Ba₂MgBi₂ in No. 36
functional: r2SCAN+rVV10
remark: doubtful: it includes the strain energy of another functional's geometry
E_f: -1.02 eV/atom

YGaI in P-3m1
functional: LDA
DOS within ~0.2 eV of E_F: 0.250 states/eV per atom

Cs₂UO₂Cl₄ in No. 12, (001) plane strained biaxially by +2.25%
functional: SevenNet-0+D3(BJ) (machine-learned potential)
E_strain: 1.915 meV atom⁻¹
avg. in-plane stress (+ = tension): 0.443 GPa

Sc₃As₂Se in No. 164
functional: PBEsol
reflectance at 589 nm: 35.70 %
index of refraction at 589 nm: 3.277
extinction coefficient κ (λ = 589 nm): 1.447
index of refraction at 193 nm: 1.862
extinction coefficient κ (λ = 193 nm): 2.000

CdCr₂S₄ thiospinel
functional: PBEsol
theoretical band gap E_g: 0.20 eV
expt.: optical gap 1.6 eV (spinel, 298 K)

AgSbTe₂ in No. 65
functional: sX-LDA
DOS within ~0.2 eV of E_F: 0.287 states/eV per atom
mean Fermi velocity ⟨v_F⟩: 8.215 10⁵ m/s

C6H16ClN in P31c
functional: rVV10
wavenumber of the lowest-lying optical phonon at the Brillouin zone centre (negative if imaginary): 52.51 cm^-1

BeHg₂Zn₂S₅ in No. 20
functional: PET-OMAD-S (machine-learned potential)
wavenumber of the lowest-lying optical phonon at the Brillouin zone centre (negative if imaginary): 15.70 cm^-1

Li₂MnSiSe₄ in No. 121
functional: PBEsol
remark: doubtful
hole effective mass (harmonic mean over directions): 0.715 m_0

Ge3S4Te2 in P-3m1
functional: LDA
DOS within ~0.2 eV of E_F: 0.519 states/eV per atom

CdS₂O₇ in No. 2
functional: r2SCAN
theoretical direct band gap: 5.095 eV

KAt in No. 216
functional: r2SCAN
energy relative to the rock-salt phase: 135.7 meV atom⁻¹